DFT results

r2SCAN+rVV10 predicts that the reaction O-H* + SiMe2(tBu)(NMe2) → O-SiMe2(tBu)* + HNMe2 (SiMe2(tBu)(NMe2) = (tert-butyl)(dimethylamino)dimethylsilane) on methylated amorphous SiO2 with 2.8 Si-CH3/nm² and 1.4 OH/nm² (model of SiOCH) (1.45 nm² cell) (remark: one patch of a glass that a learned potential made; the slab may have a lower form) has a Bader net atomic charge of the reacting O at the saddle point of -1.60 e, a Bader net atomic charge of the reacting H at the saddle point of 0.48 e, a Bader net atomic charge of the reacting Si at the saddle point of 2.93 e and a Bader net atomic charge of the reacting N at the saddle point of -1.32 e.

r2SCAN+rVV10 gives the reaction [C11H19O2]* + Mo(CO)6 → [C11H19O2]Mo(CO)5* + CO at a full inhibitor layer of 2,2,6,6-tetramethyl-3,5-heptanedione (enol) (bound by Hthd + OH* → C11H19O2* + H2O; 1.8 per nm²) on amorphous Al2O3 with 7.2 OH per nm² (1.11 nm² cell) (remark: one patch of a glass that a learned potential made; the slab has a lower form) a Bader net atomic charge of the reacting O at the saddle point of -1.23 e, a Bader net atomic charge of the reacting Mo at the saddle point of 1.46 e and a Bader net atomic charge of the reacting C at the saddle point of 1.12 e.